r²SCAN predicts that As1 Ga1 has a calculated VBM–CBM gap of 0.96 eV. In experiments on As1 Ga1 (F-43m), the band gap is 1.4 eV (zincblende).